Computed values

* isolated slab of 7 cation layers cleaved from bulk rutile TiO2 (P42/mnm) along the (101) plane, zero adsorbate coverage: r²SCAN+rVV10 (remark: not checked against measurements; the k-mesh can miss a band edge) ionisation energy (mean of both faces) 6.92 eV, electron affinity (mean of both faces) 4.60 eV, calculated band gap (counting any surface states) 2.33 eV
* beta-trisilicon tetranitride (No. 176), Al(Si)-O(i) complex, charge 0, spin 1/2, about C1 symmetry, nucleus: Si with 4 N at 1.73 to 1.74 Å, 3.29 Å from the atom with the most spin: HSE (remark: the isotropic part lacks core polarization) principal ²⁹Si hyperfine value (smallest in size) 14.0 MHz, principal ²⁹Si hyperfine value (middle in size) 15.2 MHz, principal ²⁹Si hyperfine value (largest in size) 15.8 MHz
* amorphous InGaZnO4 of low density (5.53 g/cm³), Zn atom (bonded to 4 O; 3.55 Å from the defect) at interstitial H (charge +1; as a hydroxyl; nearest metals Zn at 2.4 Å, Ga at 2.5 Å, Ga at 2.5 Å, In at 2.6 Å and In at 3.0 Å): LAK on r²SCAN geometries (remark: such values missed their lab check; a learned potential made the glass) quadrupole coupling C_Q of ⁶⁷Zn 20.2 MHz
* HBr/α-cristobalite SiO2(101) with 4.9 Si–CH3 nm⁻², adsorbed without dissociation, 0.61/nm²: r²SCAN+rVV10 deformation energy of the surface 0.03 eV, deformation energy of the adsorbate 0.01 eV, interaction energy of the deformed adsorbate and surface -0.34 eV, nonlocal dispersion term of the adsorption energy -0.13 eV, zero-point energy change on adsorption 0.05 eV, highest harmonic wavenumber of the adsorbate 2355 cm-1
* CH3O* on Rh(211), 1.07 nm² surface supercell: rev-vdW-DF2 (remark: the surface itself rearranges) work function (10.3 per nm²) 3.75 eV, mean Bader charge per adsorbate (10.3 per nm²) -0.43 e
* pseudomorphic GaP layer on the Si(001) substrate, Ga atom (bonded to 4 P at 2.36 Å; 2.7 Å into the GaP from the interface) in a stack: HSE (remark: one small model of the interface) intrinsic-atomic-orbital (IAO) charge of Ga (ground state) 0.12 e
* a shorted capacitor of tetragonal (P4mm) BaTiO3 (001) between Ru-ended RuAl(001) electrodes, 16 cation planes thick, ending in TiO2 below and BaO above, CsCl-type RuAl strained to fit the film, abrupt single-domain model: LDA on r²SCAN+rVV10 geometries (remark: not checked against measurements; the electrode is strained by up to 5.9%; carriers spilled into the film in r2SCAN+rVV10, so barriers and fields reflect a pinned band edge, not the interface; such voltages were far off in lab checks, mostly with the wrong sign) built-in voltage (top electron barrier minus bottom, at zero displacement field) -0.39 V
* interstitial O at the asymmetric 48.9° Σ51 (1 -4 0)/(-10 -2 7) grain boundary in bcc Mo, number 115 of 121 candidate sites, most stable first, ranked by a machine-learned force field, solute areal density 0.81 nm⁻²: r²SCAN (remark: not checked against measurements) segregation energy from its most stable site in bulk Mo (negative if bound) -0.42 eV
* gaseous TiCp(OMe)3, name: (cyclopentadienyl)trimethoxotitanium: binary-encounter-Bethe (BEB) theory on Hartree-Fock orbitals with an ωB97M-V threshold (remark: not checked against measurements; Hartree-Fock's electronic state may differ from DFT's) total electron-impact ionization cross section at 70 eV 25.8 Å², total electron-impact ionization cross section at 100 eV 25.7 Å², total electron-impact ionization cross section at 200 eV 21.1 Å², total electron-impact ionization cross section at 500 eV 12.7 Å², total electron-impact ionization cross section at 1000 eV 7.81 Å²
* amorphous SiOCN containing 11 atomic percent hydrogen (modeled as Si40O40N18C10H14), one CO2 molecule, static geometry at the minimum-energy site of one simulation cell, centre 2.89 Å from the closest atom of the guest-free glass, closest contact O···H = 2.57 Å: r²SCAN+rVV10 (remark: the glass is a bond-switching model; for the intact gas, which may also react with the glass) harmonic wavenumber of the guest with the glass held still (highest mode) 2410 cm-1, harmonic wavenumber of the guest with the glass held still (2nd highest mode) 1350 cm-1, harmonic wavenumber of the guest with the glass held still (3rd highest mode) 640 cm-1, harmonic wavenumber of the guest with the glass held still (4th highest mode) 620 cm-1, harmonic wavenumber of the guest with the glass held still (5th highest mode) 110 cm-1, harmonic wavenumber of the guest with the glass held still (6th highest mode) 80 cm-1
* amorphous mixed oxide of indium, gallium and zinc in the atomic proportions 1:1:4, O atom (bonded to 1 In and 3 Zn; 3.36 Å from the defect) at an O vacancy (charge 0; the missing O was bonded to 1 In and 3 Zn; nearest metals Zn at 1.5 Å, Zn at 1.7 Å, Zn at 1.8 Å, In at 2.3 Å and Zn at 3.3 Å): r²SCAN (remark: such values missed their lab check; a learned potential made the glass) quadrupole coupling C_Q of ¹⁷O 1.99 MHz, field-gradient asymmetry η 0.85
* H-terminated Si(001)-(2×1) except at the reaction site, reaction SiH2Cl2(g) → SiHCl2* + H* (dissociative adsorption) at neighbouring atoms of two dimers in one row (bare Si and bare Si), surface cell area 2.36 nm²: transition-state theory on HSE06-D3(BJ)//r²SCAN+rVV10 (remark: r2SCAN+rVV10 missed its lab check on barriers; a barrierless path may exist) log10 of the rate constant of crossing the barrier in s⁻¹ (from the adsorbed state, 1000 °C) 12.2
* 3-atom Ir cluster on the bare InP(110) surface, minimum-energy geometry found, adsorbate–surface reaction allowed: rev-vdW-DF2 (remark: the same calculation in r2SCAN+rVV10 missed its lab check; an atom lies within the surface; may include a change of the surface itself; it reacts with the surface, and a lower structure may well be missing) binding energy per atom against isolated adatoms (positive if bound) 1.50 eV
* gaseous SeF4, name: selenium tetrafluoride: ωB97M-V//ωB97X-D3(BJ) (remark: not checked against measurements) vertical ionization energy 13.06 eV, adiabatic ionization energy 12.39 eV, vertical electron affinity 0.44 eV, anion vertical detachment energy 4.47 eV
* reaction of MoBr4 with HI to form MoBr3I and HBr in the gas phase: ωB97M-V//ωB97X-D3(BJ) (remark: this method missed its lab check on transition metals' reaction enthalpies) reaction enthalpy at 298 K 2.1 kJ/mol, Gibbs energy of reaction at 100 °C and 1 bar -1.3 kJ/mol, Gibbs energy of reaction at 200 °C and 1 bar -2.2 kJ/mol, Gibbs energy of reaction at 300 °C and 1 bar -3.0 kJ/mol, Gibbs energy of reaction at 400 °C and 1 bar -3.8 kJ/mol
* amorphous In-Ga oxide (In:Ga = 1:1), O atom (bonded to 2 In and 1 Ga; 2.73 Å from the defect) at an O vacancy (charge 0; the missing O was bonded to 2 In and 1 Ga; nearest metals In at 1.6 Å, In at 1.8 Å, Ga at 2.2 Å, Ga at 3.6 Å and Ga at 3.7 Å): r²SCAN (remark: such values missed their lab check; a learned potential made the glass) quadrupole coupling C_Q of ¹⁷O 5.67 MHz, field-gradient asymmetry η 0.21